Calculated properties

When the (001) monoclinic PbLaO2Cl surface [P21/m] (15.8 Å slab) is calculated with SevenNet-0+D3(BJ) (machine-learned potential), the surface energy per unit area is 0.51 J/m2.
When Sc3NbO [Pm-3m] is calculated with PBEsol+DMFT, the max. long-lived d moment (PM state) is 0.426 μB and the instantaneous d-shell moment (maximum over sites) is 1.878 μB.